Compound	Case	Theory	Remark	Segregation energy ΔE_seg from a bulk Rh substitutional site (negative if bound) [eV]
Cu at the Σ7 (321)[-111] symmetric tilt grain boundary in fcc Rh	substituting for Rh 0.5 Å from the boundary plane, one solute atom per 0.81 nm²	DFT-r2SCAN	this method missed its lab check	-0.19